Task: estimate the GGA-PBEsol result for the neutral Ga vacancy in Ga2LaMgNi2 (P-3m1) (24-atom cell).
Answer: DOS near E_F (about ±0.4 eV) 0.660 states/eV per atom